| Crystal | Case | Functional | Remark | Result |
|---|---|---|---|---|
| NH2NH adsorbed on Mo(110) precovered with 1.1 PhMe per nm² | 1.75 nm² cell | rev-vdW-DF2 | this method missed its lab check on clean surfaces; the clean surface's cell may differ in width | E_ads − E_ads(clean surface), positive if weaker 0.13 eV |
| H-terminated Si(100)-(2×1) (one H per dimer atom) | band of the rock of CH3 bonded to C (mixed with the rock of CH2 bonded to two C; rock of CH2 bonded to C and Si; one mode per cell) at the reacting site after the step Si-H* + Si(nPr)Cl3 → Si-Si(nPr)Cl2* + HCl, 1.2 nm² cell | PBEsol | not checked against measurements; the product may have lower forms | infrared intensity I_⊥ (per cell, field perpendicular to the surface plane) 0.6 km/mol |
| gas-phase dissociative electron attachment e⁻ + Hf(CF3)(NMe2)3 → Hf(CF3)(NMe2)2⁻ + NMe2 | - | PBE0-D3(BJ)//ωB97X-D3(BJ) | not checked against measurements | thermochemical threshold E_th(0 K) 3.81 eV |
| polar orthorhombic (Pca21) ZrO2 with Ga on 6.25% of the cation sites and compensating vacancies on 1.56% of the O sites | (001) film at -3% biaxial strain, one quasi-random Zr30Ga2O63 cell, uniform polarization reversal with oxygen crossing the cation planes, through Pbcm | PBEsol | the same calculation in r2SCAN+rVV10 missed its lab check; real films switch at far lower fields | intrinsic coercive field from the maximum slope of the switching path, forward 12.3 MV/cm; E_c (intrinsic, max. path slope, backward) 10.3 MV/cm |
| sinoite (disilicon dinitride oxide) | vacancy-B pair (V_{N}–B_{Si}), in its lowest form at each charge | DD-r2SCAN | the pair may not be bound; its two charges lie on unlike sites or axes; not checked against measurements | transition level ε(0/2−) measured from the VBM 6.34 eV; ∂(ε(0/-2) − E_VBM)/∂P 46 meV/GPa; d(E_C − E_T)/dp, 0/-2 level 17 meV/GPa |
| the aqueous cleavage of the Si-N bond of SiH3-NHSiH3 (a cluster model of hydrogen-rich nitride or polysilazane) by F⁻ | 3 further explicit waters, etchant at 1 mol/L, associative path | ωB97M-V/SMD//B3LYP-D4 | this method missed its lab check; rough, as its top isn't a saddle; ωB97M-V's Si-N barriers are far below those from measured etch rates | log10(k_Eyring/s⁻¹) per bond at 25 °C with 1 mol/L etchant -0.9; decimal logarithm of the second-order Eyring rate coefficient per bond in dm³ mol⁻¹ s⁻¹ at 25 °C and infinite dilution -0.9 |
| initially adsorbate-free Al(111) slab with F added at an areal density of 21.8 nm⁻² | recoil ejection of F from the surface, kick along the outward normal to the F atom, which has 2 F-Al bonds to the surface and is outermost, 0.83 nm² cell at 0 K, one trajectory after a recoil of 9.782 eV | r2SCAN molecular dynamics | the fragment may still share charge with the slab where its flight was stopped | local magnetic moment in the atomic spheres of the F at 5.53 fs 0.00 μB; local magnetic moment in the atomic spheres of the F at 11.71 fs 0.00 μB; local magnetic moment in the atomic spheres of the F at 17.67 fs 0.00 μB; local magnetic moment in the atomic spheres of the F at 26.07 fs 0.00 μB; local magnetic moment in the atomic spheres of the F at 36.06 fs 0.00 μB; local magnetic moment in the atomic spheres of the F at 45.71 fs 0.00 μB |
| cubic diamond (carbon) | Si-B pair (Si_{C}–B_{C}), charge 0, spin 1/2, about C3v symmetry, nucleus: C with 4 C at 1.53 to 1.55 Å, 2.31 Å from the atom with the most spin, mean of 3 alike | HSE06 | - | ¹³C Fermi contact term a 24.5 MHz; dipolar ¹³C hyperfine coupling constant T (A∥ = a_iso + 2T) 5.92 MHz; site spin magnetisation (Voronoi-cell integration) 0.043 electrons; integrated s spin density inside the atomic PAW sphere 0.004 electrons; l = 1 component of the spin population in the atom's PAW sphere 0.028 electrons |
| hexagonal boron nitride | Si-Be pair (Si_{B}–Be_{B}), at the measured lattice, charge +1, spin 1/2, about C1 symmetry, nucleus: Si with 4 N at 1.63 to 1.99 Å, part of the defect, 4.06 Å from the atom with the most spin | DD-PBE0 on HSE06 geometries | - | site spin magnetisation (Voronoi-cell integration) 0.000 electrons |
| clean GaN(10-10) | F atom (bonded to Si, and to Ga of the surface; F-Si 1.76 Å, F-surface Ga 2.04 Å) of intact adsorbed SiF4, coverage 1.01 per nm² | r2SCAN ΔSCF on r2SCAN+rVV10 geometries | its lab check passed, but had no case like this; partly dissociated, with a bond stretched by over 18% | F 1s binding energy (referenced to the vacuum level of the adsorbate-free surface, calibrated to one measured line) 691.20 eV |
| 4H-silicon carbide | H-O pair (H_{i}–O_{C}), on the hexagonal site of C, net spin 0 μB at charge +3 and 1 μB at charge +2 | DD-r2SCAN | one charge is never the lowest (negative U); the pair isn't bound at some charges | transition level ε(3+/2+) measured from the VBM 1.50 eV; transition level ε(3+/2+) measured down from the CBM 2.01 eV |
| hexagonal molybdenum ditelluride | F substituting for Te | G0W0 from r2SCAN + r2SCAN+rVV10 relaxation energies | not converged with the cell's size; not checked against measurements | transition level ε(+/0) measured from the VBM 0.69 eV |